Simulation summary

We ran r²SCAN on HSE06 geometries on In_{Hf}–Hᵢ in monoclinic HfO₂ (charge +1, spin 1/2, about C1 symmetry, nucleus: O with 2 Hf at 2.07 to 2.11 Å and 1 O at 2.32 Å, with the most spin) and found that its quadrupolar coupling constant χ of oxygen-17 is -10.2 MHz and its N↑ − N↓ in the atom's Voronoi cell is 0.566 electrons.
When HCHO(ads) → CH₂(ads) + O(ads) on MeCp-covered Rh(111) (1.9 MeCp/nm²) (supercell area of 1.57 nm²) is calculated with rev-vdW-DF2 (remark: this method missed its lab check on clean surfaces' barriers), the ETS − EIS, with the adsorbed reactant as initial state is 1.05 eV and the Ea of the reverse step, with the products adsorbed apart as the reference is 1.32 eV.